Calculated properties

- 10-cation-layer free-standing slab of F-43m zinc blende ZnO bounded by (110) faces, hkl for a 4.5 × 4.5 × 4.5 Å cell, 2×2 in-plane cell, +3 H₂O per face per 58 Å²: one-shot HSE06 on r2SCAN+rVV10 orbitals and geometries (remark: this method missed its lab check; sensitive to the arrangement of H; the k-mesh can miss a band edge) ionisation energy (from the bulk band edge, mean of both faces) 5.85 eV